Within DFT-r2SCAN, TiCuIn2 in P4/mmm is found to have an unscreened Drude plasma energy of 3.64 eV, a minimum unscreened ħω_p over polarizations of 3.33 eV, a position of the lowest plasmon resonance of 13.37 eV, a total solar absorptance of an opaque surface of 49 %, a fraction of daylight transmitted by a 10-nm-thick film of 25 % and a spectral width of the indefinite-permittivity range of 0.00 eV.
Within DFT-r2SCAN, Rh5Pt4 in I4/mmm is found to have an unscreened Drude plasma energy of 7.59 eV, a plasmonic figure of merit −ε′/ε″ at 633 nm of 1.2, a total solar absorptance of an opaque surface of 17 %, a fraction of daylight transmitted by a 10-nm-thick film of 13 %, a spectral width of the indefinite-permittivity range of 0.00 eV and a ⟨ε2^inter⟩ (800–2500 nm) of 61.
Nb12InGa3 in Pmmm was studied in DFT-r2SCAN, where its unscreened Drude plasma energy equals 3.25 eV, its minimum unscreened ħω_p over polarizations equals 3.18 eV, its position of the lowest plasmon resonance equals 19.30 eV, its plasmonic figure of merit −ε′/ε″ at 633 nm equals 0.05, its total solar absorptance of an opaque surface equals 37 % and its fraction of daylight transmitted by a 10-nm-thick film equals 18 %.
Within DFT-r2SCAN, ScCu in Pnma is found to have an unscreened Drude plasma energy of 3.24 eV, a minimum unscreened ħω_p over polarizations of 2.36 eV, a position of the lowest plasmon resonance of 12.83 eV, a plasmonic figure of merit −ε′/ε″ at 633 nm of 0.36, a total solar absorptance of an opaque surface of 41 % and a fraction of daylight transmitted by a 10-nm-thick film of 37 %.
La2RhAgGa in P21/m was studied in DFT-r2SCAN, where its unscreened Drude plasma energy equals 2.88 eV, its minimum unscreened ħω_p over polarizations equals 2.50 eV, its position of the lowest plasmon resonance equals 11.82 eV, its plasmonic figure of merit −ε′/ε″ at 633 nm equals 0.14, its total solar absorptance of an opaque surface equals 41 % and its fraction of daylight transmitted by a 10-nm-thick film equals 28 %.
Within DFT-r2SCAN, Cr3NiSb4 in P-3m1 is found to have an unscreened Drude plasma energy of 3.37 eV, a minimum unscreened ħω_p over polarizations of 2.74 eV, a position of the lowest plasmon resonance of 16.69 eV, a total solar absorptance of an opaque surface of 47 %, a fraction of daylight transmitted by a 10-nm-thick film of 25 % and a spectral width of the indefinite-permittivity range of 0.00 eV.
Hf2ZrAlN in Cmcm was studied in DFT-r2SCAN, where its unscreened Drude plasma energy equals 3.93 eV, its minimum unscreened ħω_p over polarizations equals 1.89 eV, its position of the lowest plasmon resonance equals 17.26 eV, its total solar absorptance of an opaque surface equals 48 %, its fraction of daylight transmitted by a 10-nm-thick film equals 26 % and its spectral width of the indefinite-permittivity range equals 0.00 eV.
Within DFT-r2SCAN, YScZn2 in P4/mmm is found to have an unscreened Drude plasma energy of 3.93 eV, a minimum unscreened ħω_p over polarizations of 2.77 eV, a position of the lowest plasmon resonance of 13.00 eV, a total solar absorptance of an opaque surface of 48 %, a fraction of daylight transmitted by a 10-nm-thick film of 28 % and a spectral width of the indefinite-permittivity range of 0.00 eV.
Y4AuBiSe2 in P2/m was studied in r²SCAN+rVV10, where its unscreened Drude plasma energy equals 2.75 eV, its minimum unscreened ħω_p over polarizations equals 2.34 eV, its position of the lowest plasmon resonance equals 15.13 eV, its total solar absorptance of an opaque surface equals 57 %, its fraction of daylight transmitted by a 10-nm-thick film equals 48 % and its spectral width of the indefinite-permittivity range equals 0.00 eV.
Within DFT-r2SCAN, Cu5ZnGa2 in P4/mmm is found to have an unscreened Drude plasma energy of 8.78 eV, a position of the lowest plasmon resonance of 14.29 eV, a plasmonic figure of merit −ε′/ε″ at 633 nm of 0.37, a total solar absorptance of an opaque surface of 25 %, a fraction of daylight transmitted by a 10-nm-thick film of 34 % and a spectral width of the indefinite-permittivity range of 0.00 eV.
W4Cr3 in P6/mmm was studied in DFT-r2SCAN, where its unscreened Drude plasma energy equals 4.46 eV, its minimum unscreened ħω_p over polarizations equals 4.26 eV, its position of the lowest plasmon resonance equals 11.00 eV, its total solar absorptance of an opaque surface equals 36 %, its fraction of daylight transmitted by a 10-nm-thick film equals 13 % and its spectral width of the indefinite-permittivity range equals 0.00 eV.
Within DFT-r2SCAN, La2Ir4AlSi3 in P-4m2 is found to have an unscreened Drude plasma energy of 3.90 eV, a minimum unscreened ħω_p over polarizations of 2.81 eV, a position of the lowest plasmon resonance of 16.35 eV, a total solar absorptance of an opaque surface of 46 %, a fraction of daylight transmitted by a 10-nm-thick film of 30 % and a spectral width of the indefinite-permittivity range of 0.00 eV.
Sc3Ni2Al in Fd-3m was studied in DFT-r2SCAN, where its unscreened Drude plasma energy equals 1.85 eV, its position of the lowest plasmon resonance equals 14.67 eV, its plasmonic figure of merit −ε′/ε″ at 633 nm equals 0.23, its total solar absorptance of an opaque surface equals 41 %, its fraction of daylight transmitted by a 10-nm-thick film equals 24 % and its ⟨ε2^inter⟩ (800–2500 nm) equals 42.
Within DFT-r2SCAN, Y3IrGa3Ge2 in P-62m is found to have an unscreened Drude plasma energy of 2.97 eV, a minimum unscreened ħω_p over polarizations of 2.77 eV, a position of the lowest plasmon resonance of 15.42 eV, a total solar absorptance of an opaque surface of 51 %, a fraction of daylight transmitted by a 10-nm-thick film of 20 % and a spectral width of the indefinite-permittivity range of 0.00 eV.
CaIn2Ga in P4/mmm was studied in DFT-r2SCAN, where its unscreened Drude plasma energy equals 7.56 eV, its minimum unscreened ħω_p over polarizations equals 7.45 eV, its position of the lowest plasmon resonance equals 12.02 eV, its plasmonic figure of merit −ε′/ε″ at 633 nm equals 1.7, its total solar absorptance of an opaque surface equals 17 % and its fraction of daylight transmitted by a 10-nm-thick film equals 21 %.
La6P3TeS2 in C2/m was studied in r²SCAN+rVV10, where its unscreened Drude plasma energy equals 3.65 eV, its minimum unscreened ħω_p over polarizations equals 3.39 eV, its position of the lowest plasmon resonance equals 1.52 eV, its width of the transparency window above the plasmon equals 0.53 eV, its total solar absorptance of an opaque surface equals 59 % and its fraction of daylight transmitted by a 10-nm-thick film equals 71 %.
Pt2AuZn5 in I4/mmm was studied in DFT-r2SCAN, where its unscreened Drude plasma energy equals 7.66 eV, its minimum unscreened ħω_p over polarizations equals 6.87 eV, its position of the lowest plasmon resonance equals 12.56 eV, its plasmonic figure of merit −ε′/ε″ at 633 nm equals 1.9, its total solar absorptance of an opaque surface equals 23 % and its fraction of daylight transmitted by a 10-nm-thick film equals 39 %.
Within DFT-r2SCAN, Sc5Cu4Zn in P4/mmm is found to have an unscreened Drude plasma energy of 4.97 eV, a minimum unscreened ħω_p over polarizations of 4.63 eV, a position of the lowest plasmon resonance of 13.05 eV, a plasmonic figure of merit −ε′/ε″ at 633 nm of 0.19, a total solar absorptance of an opaque surface of 42 % and a fraction of daylight transmitted by a 10-nm-thick film of 48 %.
Ti2TaB4 in Immm was studied in DFT-r2SCAN, where its unscreened Drude plasma energy equals 4.16 eV, its minimum unscreened ħω_p over polarizations equals 3.68 eV, its position of the lowest plasmon resonance equals 22.32 eV, its total solar absorptance of an opaque surface equals 46 %, its fraction of daylight transmitted by a 10-nm-thick film equals 23 % and its spectral width of the indefinite-permittivity range equals 0.00 eV.
Within DFT-r2SCAN, Y2Rh5P2 in P4/mmm is found to have an unscreened Drude plasma energy of 3.64 eV, a minimum unscreened ħω_p over polarizations of 3.52 eV, a position of the lowest plasmon resonance of 15.22 eV, a plasmonic figure of merit −ε′/ε″ at 633 nm of 0.04, a total solar absorptance of an opaque surface of 40 % and a fraction of daylight transmitted by a 10-nm-thick film of 21 %.
TlHfH2Cl8 in C2/m was studied in r²SCAN+rVV10, where its unscreened Drude plasma energy equals 1.78 eV, its minimum unscreened ħω_p over polarizations equals 0.10 eV, its position of the lowest plasmon resonance equals 1.50 eV, its interband transition threshold equals 3.57 eV, its width of the transparency window above the plasmon equals 2.07 eV and its total solar absorptance of an opaque surface equals 82 %.
Y2PtAg3 in Pmm2 was studied in DFT-r2SCAN, where its unscreened Drude plasma energy equals 4.66 eV, its minimum unscreened ħω_p over polarizations equals 3.76 eV, its position of the lowest plasmon resonance equals 10.54 eV, its plasmonic figure of merit −ε′/ε″ at 633 nm equals 0.77, its total solar absorptance of an opaque surface equals 35 % and its fraction of daylight transmitted by a 10-nm-thick film equals 41 %.
Within DFT-r2SCAN, Co3Ir in P63/mmc is found to have an unscreened Drude plasma energy of 5.56 eV, a minimum unscreened ħω_p over polarizations of 5.20 eV, a plasmonic figure of merit −ε′/ε″ at 633 nm of 0.09, a total solar absorptance of an opaque surface of 33 %, a fraction of daylight transmitted by a 10-nm-thick film of 10 % and a ⟨ε2^inter⟩ (800–2500 nm) of 35.
Within DFT-r2SCAN, La5Ag4Zn in P4/mmm is found to have an unscreened Drude plasma energy of 4.10 eV, a minimum unscreened ħω_p over polarizations of 3.35 eV, a position of the lowest plasmon resonance of 11.18 eV, a plasmonic figure of merit −ε′/ε″ at 633 nm of 0.30, a total solar absorptance of an opaque surface of 40 % and a fraction of daylight transmitted by a 10-nm-thick film of 32 %.
LaRhBi2 in P4/nmm was studied in r²SCAN+rVV10, where its unscreened Drude plasma energy equals 4.36 eV, its minimum unscreened ħω_p over polarizations equals 2.89 eV, its position of the lowest plasmon resonance equals 13.01 eV, its plasmonic figure of merit −ε′/ε″ at 633 nm equals 0.21, its total solar absorptance of an opaque surface equals 40 % and its fraction of daylight transmitted by a 10-nm-thick film equals 36 %.
LaPdPt3B in P6/mmm was studied in DFT-r2SCAN, where its unscreened Drude plasma energy equals 3.89 eV, its minimum unscreened ħω_p over polarizations equals 2.79 eV, its position of the lowest plasmon resonance equals 20.00 eV, its plasmonic figure of merit −ε′/ε″ at 633 nm equals 0.00, its total solar absorptance of an opaque surface equals 40 % and its fraction of daylight transmitted by a 10-nm-thick film equals 21 %.
La5Au in P4/mmm was studied in DFT-r2SCAN, where its unscreened Drude plasma energy equals 2.82 eV, its minimum unscreened ħω_p over polarizations equals 1.81 eV, its position of the lowest plasmon resonance equals 9.34 eV, its plasmonic figure of merit −ε′/ε″ at 633 nm equals 0.39, its total solar absorptance of an opaque surface equals 35 % and its fraction of daylight transmitted by a 10-nm-thick film equals 21 %.
Within DFT-r2SCAN, Au6Bi5 in Cmmm is found to have an unscreened Drude plasma energy of 6.26 eV, a minimum unscreened ħω_p over polarizations of 5.18 eV, a position of the lowest plasmon resonance of 10.28 eV, a plasmonic figure of merit −ε′/ε″ at 633 nm of 0.55, a total solar absorptance of an opaque surface of 27 % and a fraction of daylight transmitted by a 10-nm-thick film of 17 %.
Within DFT-r2SCAN, Sc3RuB7 in Cmcm is found to have an unscreened Drude plasma energy of 2.11 eV, a minimum unscreened ħω_p over polarizations of 1.89 eV, a position of the lowest plasmon resonance of 20.00 eV, a total solar absorptance of an opaque surface of 53 %, a fraction of daylight transmitted by a 10-nm-thick film of 28 % and a spectral width of the indefinite-permittivity range of 0.00 eV.
Within DFT-r2SCAN, NdRh3C in Pm-3m is found to have an unscreened Drude plasma energy of 2.64 eV, a position of the lowest plasmon resonance of 7.38 eV, a total solar absorptance of an opaque surface of 49 %, a fraction of daylight transmitted by a 10-nm-thick film of 16 % and a ⟨ε2^inter⟩ (800–2500 nm) of 22.
Within DFT-r2SCAN, Sr2Ag6Zn in P-3m1 is found to have an unscreened Drude plasma energy of 3.98 eV, a position of the lowest plasmon resonance of 8.13 eV, a plasmonic figure of merit −ε′/ε″ at 633 nm of 1.4, a total solar absorptance of an opaque surface of 22 %, a fraction of daylight transmitted by a 10-nm-thick film of 38 % and a spectral width of the indefinite-permittivity range of 0.00 eV.
CaCoNi in Imma was studied in DFT-r2SCAN, where its unscreened Drude plasma energy equals 3.75 eV, its minimum unscreened ħω_p over polarizations equals 3.51 eV, its position of the lowest plasmon resonance equals 9.44 eV, its plasmonic figure of merit −ε′/ε″ at 633 nm equals 0.40, its total solar absorptance of an opaque surface equals 40 % and its fraction of daylight transmitted by a 10-nm-thick film equals 27 %.